When Hf2 S3 Se3 Ti1 in P1, #1 is calculated with HSE06+D3(BJ), the mean atomic volume is 21.2 Å³/atom. When alpha-elemental nitrogen in Pa-3, #205 (P = 4.5 GPa) is calculated with r2SCAN+D3(BJ), the mean atomic volume is 14.4 Å³/atom.